Compound	Symmetry	System	Theory	Remark	Substitution energy [eV]
Fe5Al8	I-43m	Sb substituting for Al (12-fold site), 1 in 16	DFT-PBEsol	-	1.95
4Hb-S2Ta	-	substitutional cadmium on the tantalum site (Cd_Ta) (site 2 of 2), substitution level 1/12	PET-OMat-S (machine-learned potential)	doubtful: it includes the strain energy of another functional's geometry	3.42
niobium boride (Nb3B2)	P4/mbm, #127	substitutional sulfur on the boron site (S_B), substitution level 1/12	hybrid DFT (HSE06)	-	0.15
intermetallic Ir3Pt	P4/mmm, #123	substitutional nickel on the platinum site (Ni_Pt), substitution level 1/8	SevenNet-l3i5 (machine-learned potential)	-	-0.08
Sc3RuGa3Ge2	P31m	Ti substituting for Sc, 1 in 9	OFR2	doubtful: it includes the strain energy of another functional's geometry	0.88
NiAs-type SeTi	-	substitutional palladium on the titanium site (Pd_Ti), substitution level 1/18	AM05	doubtful: it includes the strain energy of another functional's geometry	2.21
double perovskite Ca2O6SbSc	-	substitutional tin on the antimony site (Sn_Sb), substitution level 1/4	DFT (r2SCAN)	doubtful	2.11
Pt7Ag5	P2/m	Au substituting for Ag (next to 5 Ag and 7 Pt), 1 in 10	SOGGA	doubtful: it includes the strain energy of another functional's geometry	-0.08
chalcopyrite CuInSe2	I-42d	Bi substituting for In, 1 in 8	DFT-PBEsol	-	1.27
hafnium telluride (Hf3Te2)	I4/mmm, #139	substitutional magnesium on the hafnium site (Mg_Hf) (13-fold site), substitution level 1/15	MACE-MPA-0 (machine-learned potential)	doubtful: it includes the strain energy of another functional's geometry	0.89
V7Ni	I4/mmm	Mn substituting for Ni, 1 in 4	DFT (r2SCAN)	-	-0.01
Ba2F2GeTe2	P-4m2, #115	substitutional antimony on the tellurium site (Sb_Te), substitution level 1/8	hybrid DFT (HSE06)	doubtful: it includes the strain energy of another functional's geometry	1.55
InGaAs2	Pmm2	S substituting for As (next to 3 Ga and 1 In), 1 in 12	r2SCAN-L	doubtful: it includes the strain energy of another functional's geometry	0.20
intermetallic Sr2Pt3AuGa4	C222, #21	substitutional silicon on the gallium site (Si_Ga) (site 2 of 3), substitution level 1/12	DFT-PBEsol	-	-0.19
ZnO	F-43m	Fe substituting for Zn, 1 in 16	hybrid DFT (HSE06)	doubtful: it includes the strain energy of another functional's geometry	0.53
calcium manganese gallium oxide (Ca2MnGaO5)	Cm, #8	substitutional phosphorus on the oxygen site (P_O) (next to 1 Ga), substitution level 1/20	hybrid DFT (HSE06)	doubtful: it includes the strain energy of another functional's geometry	5.77